Computed values

Calculations on Re at the Ga position in CuAu-I ordered InGaAs2 (P-4m2, No. 115) (total magnetic moment 1 μB for q = +1 and 0 μB for q = 0) with HISS + one-dimensional multiphonon theory with HSE06 coupling (remark: other routes probably dominate; such values missed their lab check badly, and real capture can be far faster) yield a σ_n(T = 300 K) for direct multiphonon capture of an electron at a defect of charge +1 of 3.1e-24 cm² and a direct non-radiative multiphonon capture cross-section for holes at 300 K, defect initially in charge state 0 of 2.5e-23 cm².
Calculations on Pd on In's site in zinc-blende InP (F-43m) (net spin 2 μB at charge -1 and 1 μB at charge -2) with r2SCAN + one-dimensional multiphonon theory with HSE06 coupling (remark: the spin is unsure; one charge would lose its carrier to a band; other routes probably dominate; such values missed their lab check badly, and real capture can be far faster) yield a σ_n(T = 300 K) for direct multiphonon capture of an electron at a defect of charge -1 of 2.4e-21 cm².
With HSE06 + one-dimensional multiphonon theory, we obtain for an In vacancy adjacent to Si at the Ga position in IGZO (P2/m, No. 10) (with an ordered cation distribution, In sublattice site surrounded by 6 O at 2.19 Å on average, net spin moment 2 μB when the charge is 0 and 1 μB when it is -1) (remark: one charge is never the lowest (negative U); the same atoms are lower as another defect; the carrier changes its orbital on the way; from an extrapolated curve; such values missed their lab check badly, and real capture can be far faster) a σ_n(T = 300 K) for direct multiphonon capture of an electron at a defect of charge 0 of 2.7e-17 cm², a σ_n(T = 150 K) for direct multiphonon capture of an electron at a defect of charge 0 of 9e-18 cm², a σ_n(T = 450 K) for direct multiphonon capture of an electron at a defect of charge 0 of 5.6e-17 cm², a direct multiphonon electron capture coefficient at 300 K for the defect in charge state 0 of 6.4e-10 cm³/s and a thermal activation energy of σ_n near 300 K, electron capture at q = 0 of 0.05 eV.
Calculations on a substitutional Se dopant adjacent to a substitutional Au dopant in silicon-I (total magnetic moment 2 μB for q = +1 and 1 μB for q = 0) with HISS + one-dimensional multiphonon theory with HSE06 coupling (remark: the spin is unsure; from an extrapolated curve; such values missed their lab check badly, and real capture can be far faster) yield a direct non-radiative multiphonon capture cross-section for holes at 300 K, defect initially in charge state 0 of 5.8e-19 cm².
With HISS + one-dimensional multiphonon theory with HSE06 coupling, we obtain for an As vacancy adjacent to N at the As position in zinc-blende gallium arsenide (F-43m, No. 216) (total magnetic moment 0 μB for q = +1 and 1 μB for q = 0) (remark: one charge is never the lowest (negative U); such values missed their lab check badly, and real capture can be far faster) a direct non-radiative multiphonon capture cross-section for holes at 300 K, defect initially in charge state 0 of 3.3e-17 cm².
With HSE06 + one-dimensional multiphonon theory, we obtain for Re at the W position in 2H-tungsten diselenide (P6_3/mmc, No. 194) (total magnetic moment 0 μB for q = +1 and 1 μB for q = 0) (remark: the carrier changes its orbital on the way; from an extrapolated curve; near or past the s-wave limit, so it only shows fast capture; such values missed their lab check badly, and real capture can be far faster) a σ_n(T = 300 K) for direct multiphonon capture of an electron at a defect of charge +1 of 1.2e-13 cm², a σ_n(T = 150 K) for direct multiphonon capture of an electron at a defect of charge +1 of 1e-13 cm², a σ_n(T = 450 K) for direct multiphonon capture of an electron at a defect of charge +1 of 1e-13 cm², a direct multiphonon electron capture coefficient at 300 K for the defect in charge state +1 of 2.1e-06 cm³/s and a thermal activation energy of σ_n near 300 K, electron capture at q = +1 of 0.00 eV.
With HISS + one-dimensional multiphonon theory with HSE06 coupling, we obtain for S at the O position in HZO (Pc, No. 7) (O site, 2 Hf + 1 Zr neighbours at a mean 2.11 Å, net moment 1 μB at charge +3 and 0 μB at charge +2, metastable form at charge +3) (remark: one charge is never the lowest (negative U); the host also self-traps holes; such values missed their lab check badly, and real capture can be far faster) a direct non-radiative multiphonon capture cross-section for holes at 300 K, defect initially in charge state +2 of 1.8e-18 cm².
Calculations on Nb on Zr's site in monoclinic ZrO2 (P21/c) (net spin 1 μB at charge 0 and 2 μB at charge -1) with DD-r2SCAN + one-dimensional multiphonon theory with HSE06 coupling (remark: from an extrapolated curve; such values missed their lab check badly, and real capture can be far faster) yield a σ_n(T = 300 K) for direct multiphonon capture of an electron at a defect of charge 0 of 2.4e-15 cm².
With HISS + one-dimensional multiphonon theory with HSE06 coupling, we obtain for an O vacancy adjacent to N at the O position in bixbyite indium oxide (Ia-3, No. 206) (net magnetization 1 μB (q = +2), 0 μB (q = +1), metastable geometry for q = +1) (remark: one charge is never the lowest (negative U); depends on where the coupling is taken; such values missed their lab check badly, and real capture can be far faster) a σ_n(T = 300 K) for direct multiphonon capture of an electron at a defect of charge +2 of 8.7e-15 cm².
With r2SCAN + one-dimensional multiphonon theory with HSE06 coupling, we obtain for Zr on Si's site next to interstitial H in α-quartz SiO2 (P3221) (net spin 1 μB at charge 0 and 0 μB at charge -1, in a metastable form at charge -1) (remark: one charge is never the lowest (negative U); one vibration describes it poorly; other routes probably dominate; such values missed their lab check badly, and real capture can be far faster) a direct non-radiative multiphonon capture cross-section for holes at 300 K, defect initially in charge state -1 of 2.6e-19 cm².
Calculations on B on C's site next to a vacancy of C in C (Fd-3m) (net spin 1 μB at charge -2 and 0 μB at charge -3) with HISS + one-dimensional multiphonon theory with HSE06 coupling (remark: the pair isn't bound at some charges; an unsure charge correction; the repulsion is overstated; such values missed their lab check badly, and real capture can be far faster) yield a σ_n(T = 300 K) for direct multiphonon capture of an electron at a defect of charge -2 of 5.8e-22 cm².
With r2SCAN + one-dimensional multiphonon theory with HSE06 coupling, we obtain for Mo on Ti's site in rutile TiO2 (P42/mnm) (net spin 0 μB at charge +2 and 1 μB at charge +1) (remark: depends on the cell's size; the host also self-traps holes; other routes probably dominate; depends on where the coupling is taken; such values missed their lab check badly, and real capture can be far faster) a direct non-radiative multiphonon capture cross-section for holes at 300 K, defect initially in charge state +1 of 1.7e-19 cm².
With HSE06 + one-dimensional multiphonon theory, we obtain for an O interstitial defect adjacent to an O interstitial defect in beta-silicon nitride (net magnetization 0 μB (q = 0), 1 μB (q = -1), metastable geometry for q = 0) (remark: from an extrapolated curve; near or past the s-wave limit, so it only shows fast capture; such values missed their lab check badly, and real capture can be far faster) a direct non-radiative multiphonon capture cross-section for holes at 300 K, defect initially in charge state -1 of 1.8e-14 cm², a direct non-radiative multiphonon capture cross-section for holes at 150 K, defect initially in charge state -1 of 3e-14 cm², a direct non-radiative multiphonon capture cross-section for holes at 450 K, defect initially in charge state -1 of 1.4e-14 cm², a direct multiphonon hole capture coefficient at 300 K for the defect in charge state -1 of 2e-07 cm³/s and an E_a of the hole-capture cross-section σ_p(T) around 300 K (initial charge state q = -1) of -0.02 eV.
Calculations on Ge at the Ga position adjacent to F at the N position in wurtzite gallium nitride (P6_3mc, No. 186) (total magnetic moment 1 μB for q = +2 and 0 μB for q = +1) with HSE06 + one-dimensional multiphonon theory (remark: one charge is never the lowest (negative U); the pair isn't bound at some charges; such values missed their lab check badly, and real capture can be far faster) yield a direct non-radiative multiphonon capture cross-section for holes at 300 K, defect initially in charge state +1 of 1.3e-17 cm², a direct non-radiative multiphonon capture cross-section for holes at 150 K, defect initially in charge state +1 of 1.9e-18 cm², a direct non-radiative multiphonon capture cross-section for holes at 450 K, defect initially in charge state +1 of 3.5e-17 cm², a direct multiphonon hole capture coefficient at 300 K for the defect in charge state +1 of 1.3e-10 cm³/s and an E_a of the hole-capture cross-section σ_p(T) around 300 K (initial charge state q = +1) of 0.07 eV.
Calculations on interstitial C next to interstitial O in 4H-SiC (P63mc) (net spin 1 μB at charge -1 and 0 μB at charge -2) with r2SCAN + one-dimensional multiphonon theory with HSE06 coupling (remark: such values missed their lab check badly, and real capture can be far faster) yield a σ_n(T = 300 K) for direct multiphonon capture of an electron at a defect of charge -1 of 7.5e-21 cm².
Calculations on Tc on Al's site in wurtzite AlN (P63mc) (net spin 4 μB at charge 0 and 5 μB at charge -1, in a metastable form at charge 0) with HISS + one-dimensional multiphonon theory with HSE06 coupling (remark: such values missed their lab check badly, and real capture can be far faster) yield a σ_n(T = 300 K) for direct multiphonon capture of an electron at a defect of charge 0 of 7.5e-22 cm².